Simulation summary

GGA-PBEsol run on WRhPt in Imm2, (100) surface, 5.5 Å film finished: D(E) averaged from about 0.2 eV below to about 0.2 eV above EF = 0.859 states/eV per atom
DFT-LDA run on IrPtPd4Ge8 in P-1 finished: D(E) averaged from about 0.4 eV below to about 0.4 eV above EF = 0.331 states/eV per atom
GGA-PBEsol run on Rh₉Co₂Zn in P4/mmm, neutral interstitial O, 48-site supercell finished: D(E) averaged from about 0.4 eV below to about 0.4 eV above EF = 1.250 states/eV per atom, spin polarization near the Fermi level = -3.82 %, largest local spin magnetic moment μ_spin = 1.849 Bohr magnetons
optPBE-vdW run on Cs₂KRbSe₆ in Cm finished: formation energy per atom = -0.90 eV per atom
r²SCAN run on B2 WMo in Pm-3m, Nb substituting for W, 12.5% Nb finished: cell parameter a = 3.170 Å, average bond length at the dopant site (8 nearest neighbors) = 2.755 Å, volume change per atom = 0.637 %
vdW-DF3-opt1 run on CaLa₂Pd (100) surface in Pnma, 11.1 Å thin film finished: D(E) averaged from about 0.2 eV below to about 0.2 eV above EF = 1.326 states/eV per atom
HSE run on Zr₂NiAsP in P6₃/mmc finished: computed band gap = 0.00 eV
GGA-PBEsol run on Sr₂Pd₂Ga in Fdd2 (remark: without LO-TO splitting) finished: highest-frequency Γ mode without LO–TO splitting = 222 cm^-1
PBEsol+U run on ZnTe, Sn substituting for Te, sublattice concentration 1/16 finished: computed highest occupied to lowest unoccupied eigenvalue gap = 0.000 eV
GGA-PBEsol run on BiSbAsP in P1 finished: formation energy per atom = 0.03 eV per atom
HSE run on Ti₄Nb₄Zn (100) surface in I4/mmm, 4.7 Å thin film finished: D(E) averaged from about 0.2 eV below to about 0.2 eV above EF = 0.893 states/eV per atom
optB88-vdW run on Ca₂Rh₃As in R3̄m, neutral interstitial B, 24-site supercell finished: D(E) averaged from about 0.4 eV below to about 0.4 eV above EF = 0.502 states/eV per atom
HSE run on Rh₄Al in I4/m finished: computed band gap = 0.00 eV
r²SCAN+SOC run on Y₂ScZn (110) surface in P4mm, 9.7 Å thin film (remark: doubtful: it includes the strain energy of another functional's geometry) finished: specific surface energy = 1.07 J/m^2
r²SCAN run on Cd₈O₂Se₅S in P1 finished: average electron effective mass = 0.09 m0
vdW-DF-C09 run on Ti₃MoRh (001) surface in Cmcm, 4.4 Å thin film (remark: doubtful: it includes the strain energy of another functional's geometry) finished: specific surface energy = 2.58 J/m^2
r²SCAN-L run on Y6CSe5 in C2/m (remark: doubtful: it includes the strain energy of another functional's geometry) finished: formation energy per atom = -1.76 eV per atom
r²SCAN run on SrCuMnTe₃ (010) surface in P2₁/m, 4.1 Å thin film finished: specific surface energy = 0.26 J/m^2
MACE-MPA-0 (machine-learned potential) run on InSnI₃ in Cmcm, Se substituting for I (site 2 of 2), sublattice concentration 1/18 finished: energy of substitution = 0.69 eV
r²SCAN+SOC run on V10Ge7 in P-31m, Al substituting for Ge (6-fold site), 14.3% Al finished: D(E) averaged from about 0.4 eV below to about 0.4 eV above EF = 0.699 states/eV per atom
B1WC run on NaLi₂BiBr₆ in R3 finished: computed max. energy gap near EF = 4.336 eV, computed highest occupied to lowest unoccupied eigenvalue gap = 4.336 eV
r²SCAN run on AuO in C2/c finished: cell parameter a = 13.05 Å, cell length b = 3.822 Å, c-axis length = 5.617 Å, theoretical density = 11.03 g/cm3, average nearest-neighbor distance = 2.022 Å, average distance from Au to its 2 nearest neighbors = 2.023 Å
r²SCAN+SOC run on Sr₂Sn₂Bi (110) surface in Cmmm, 4.4 Å thin film finished: D(E) averaged from about 0.2 eV below to about 0.2 eV above EF = 1.124 states/eV per atom
EAM (force field) run on Pt₂NiCu₉ in P3̄m1 finished: lowest ω_opt(Γ) (< 0 if imaginary) = 70.84 cm^-1
r²SCAN run on HfTiN₂Se in C2/m finished: average distance from Ti to its 4 nearest neighbors = 2.007 Å, average distance from Hf to its 4 nearest neighbors = 2.145 Å
HISS run on USi in Pnma finished: magnetization M = 1.08 μB/atom
SOGGA run on V₂MoSi in P4₂/mmc, Cr substituting for vanadium, sublattice concentration 1/16 (remark: doubtful: the average over energy may be far from the value at the Fermi level itself, and can even change the other way) finished: D(E) averaged from about 0.4 eV below to about 0.4 eV above EF = 0.719 states/eV per atom
PET-OMat-S (machine-learned potential) run on Pt2ZnGa2 in P4/mbm, (100) surface, 3.5 Å film finished: specific surface energy = 1.19 J/m^2
GGA-PBEsol run on BaPd₂Bi₃ in R3̄m finished: D(E) averaged from about 0.4 eV below to about 0.4 eV above EF = 0.401 states/eV per atom
r²SCAN+D3(BJ) run on BaO3 in Aea2, (010) surface, 14.3 Å film finished: specific surface energy = 0.50 J/m^2
DFT-LDA run on KNaHg₂Br₆ (112̄0) surface in R3̄, 10.7 Å thin film finished: computed band gap = 2.63 eV
MACE-MPA-0 (machine-learned potential) run on Ti2AlC MAX phase in P63/mmc, W substituting for Ti, 1 in 16 finished: energy of substitution = 0.91 eV